Computed values

Compound & Symmetry & System & Theory & Theoretical band gap [eV] \\
\hline
ordered Ba0.8Sr0.2Zn & P4/mmm, tetragonal & (110) surface, 11.2 Å thick & HSE12s & 0.00 \\
Ge2Bi2Se5 & Cm, monoclinic & - & hybrid DFT (HSE06) & 0.64 \\